Simulation summary

## bare Co(0001), surface Co atom (bonded to 9 Co, and to C of the adsorbate; level with the adsorbate-free surface's top heavy atom; one of 5 alike) beside reacted Pt(MeCp)Me3 (split into C7H10Pt (on Co) and 2 × CH3 (on Co)), coverage 1.19 per nm²
r2SCAN on r2SCAN+rVV10 geometries results
remark: other products may be lower
Bader charge of Co (ground state): 0.14 e
Bader charge of Co (with the core hole, counting its charge): 0.01 e
local spin moment of Co (ground state): 1.83 μB
local spin moment of Co (with the core hole): 0.51 μB
range of the initial-state Co 2p3/2 shifts over the like atoms (highest less lowest): 0.08 eV

## clean Si-Co-Si trilayer-terminated CoSi2(111), surface Co atom (bonded to 7 Si, and to Si of the adsorbate; 0.5 Å below the adsorbate-free surface's top heavy atom; one of 2 alike) beside reacted Si2H6 (split into SiH3 (on Co) and SiH3 (on Co and Si)), surface concentration Γ = 0.91 nm⁻²
r2SCAN on r2SCAN+rVV10 geometries results
remark: other products may be lower
Bader charge of Co (ground state): -1.19 e
Bader charge of Co (with the core hole, counting its charge): -0.86 e
range of the initial-state Co 2p3/2 shifts over the like atoms (highest less lowest): 0.17 eV